BaNaNiF6 [C2, no. 5]
functional: GGA-PBEsol
formation energy per atom: -2.64 eV per atom

Fe2PtCo2NiGa2 [P-4m2]
functional: vdW-DF-cx
remark: doubtful: it includes the strain energy of another functional's geometry
formation energy per atom: -0.22 eV per atom

In2Al3P3S3 [Pmm2, no. 25]
functional: PET-OMat-S (machine-learned potential)
formation energy per atom: -0.61 eV per atom

In8N3As4Sb [P3m1, no. 156]
functional: LDA
remark: doubtful: it includes the strain energy of another functional's geometry
formation energy per atom: 0.00 eV per atom

Ti2Rh2Co2ZnAl [Fmm2, no. 42]
functional: LDA
remark: doubtful: it includes the strain energy of another functional's geometry
formation energy per atom: -0.65 eV per atom

CoNi2Sn8 [P-1]
functional: GGA-PBEsol
formation energy per atom: -0.10 eV per atom

Zr8Cu2GaPd [P422, no. 89]
functional: rMS-RPBEl
remark: doubtful: it includes the strain energy of another functional's geometry
formation energy per atom: -0.31 eV per atom

Ti3HfNb2GeSi2 [Amm2, no. 38]
functional: GGA-PBEsol
formation energy per atom: -0.73 eV per atom

Nb6FePd [Pm-3]
functional: LDA
formation energy per atom: -0.09 eV per atom

Cd4SSe2Te [P4/mmm]
functional: HSE
remark: doubtful: it includes the strain energy of another functional's geometry
formation energy per atom: -0.53 eV per atom

V3Mo3RhGa [R3, no. 146]
functional: r²SCAN
formation energy per atom: -0.21 eV per atom

Cs3Rb2CuSbAs [R3m, no. 160]
functional: revTPSS
remark: doubtful: it includes the strain energy of another functional's geometry
formation energy per atom: -0.32 eV per atom

Ca2Ir4ZnPb3 [P-4m2, no. 115]
functional: BLYP
remark: doubtful: it includes the strain energy of another functional's geometry
formation energy per atom: -0.07 eV per atom

Nb2MoTe6 [C2/m, no. 12]
functional: r²SCAN+D3(BJ)
formation energy per atom: -0.43 eV per atom

SnBi3O7 [C222_1, no. 20]
functional: r²SCAN
formation energy per atom: -1.38 eV per atom

RbZn2Br5 [C2, no. 5]
functional: r²SCAN
formation energy per atom: -1.41 eV per atom

C2H3CuClN [P21/m]
functional: HSE06+D3(BJ)
remark: doubtful: it includes the strain energy of another functional's geometry
formation energy per atom: -0.10 eV per atom

Ti4FeRh [P4/mmm]
functional: PET-OMat-S (machine-learned potential)
formation energy per atom: -0.43 eV per atom

CdCu [P4/mmm, no. 123]
functional: SevenNet-l3i5 (machine-learned potential)
formation energy per atom: 0.07 eV per atom

Ta4C5 [I4/m, no. 87]
functional: SevenNet-l3i5 (machine-learned potential)
formation energy per atom: -0.24 eV per atom

In8Al [I4/mmm, no. 139]
functional: mBEEF
formation energy per atom: 0.05 eV per atom

URuAl5 [P4/mmm, no. 123]
functional: HSE
remark: not the ground state; doubtful: it includes the strain energy of another functional's geometry
formation energy per atom: -0.56 eV per atom

Ni3AuCu2Bi2 [Amm2, no. 38]
functional: r²SCAN
formation energy per atom: 0.22 eV per atom

CdSn2Te3 [I4/mmm]
functional: GGA-PBEsol
formation energy per atom: -0.28 eV per atom